| formula | case | theory | remark | outward kinetic energy left to the OH once it has escaped (estimated after a recoil of 8.44 eV) [eV] | outward kinetic energy left to the OH once it has escaped (estimated after a recoil of 9.455 eV) [eV] |
|---|---|---|---|---|---|
| surface of amorphous HfO2, initially bare, with 0.8 HBr per nm² added | recoil ejection of OH from the surface, kick along the outward normal to the group OH as a whole, which has 2 O-Hf bonds to the surface and whose O lies 1.17 Å below the highest atom, 1.19 nm² cell at 0 K | r2SCAN molecular dynamics | not checked against measurements; a learned potential made the glass | 0.11 | 1.58 |